Simulation summary

At the r2SCAN+rVV10 level, the reaction OH* + EtSH → SEt* + H2O (EtSH = ethanethiol) on amorphous HfO$_2$ surface with an OH density of 6.7 nm⁻² (1.19 nm² periodic slab model) (remark: not checked against measurements; one patch of a glass that a learned potential made) shows a reaction energy (from the separated reactants to the adsorbed products) of -0.84 eV, a reaction energy (from the separated reactants to the separated products) of 0.13 eV, a reaction energy (from the separated reactants to the separated products, with the surface annealed) of 0.02 eV and a desorption energy of the gaseous product of 0.96 eV.

According to rev-vdW-DF2, Ru–F bond scission in RuF* to give Ru* and F* on C-modified Ru(0001) (3.9 C adatoms per nm²) (periodic surface cell of 1.02 square nanometres) (remark: this method puts whole depositions too far uphill; the search may have missed a lower arrangement of the layer) has a reaction energy (each species adsorbed separately) of 0.98 eV.